DFT results

1. jacobsite (MnFe2O4): SCAN magnetic moment per atom 0.71 Bohr magnetons per atom [experimental value: saturation moment per atom 0.657 μB (spinel, 0 K)]
2. HfNbTi2Si4 (space group Pmmm, no. 47): PBEsol unit-cell parameter a 3.621 Å, lattice parameter b 4.431 Å, c lattice constant 7.583 Å, theoretical density 6.545 g cm⁻³, average nearest-neighbor distance 2.608 Å, minimum first-shell coordination distance d_min of Hf 2.673 Å
3. W2S3Te (space group Pmc2_1, no. 26), -3.6% [100] uniaxial strain: PET-OMat-S+D3(BJ) (machine-learned potential) volume 19.0 A^3/atom
4. CsCrSiO4 (space group Pnma): PBE+U volume 18.6 A^3/atom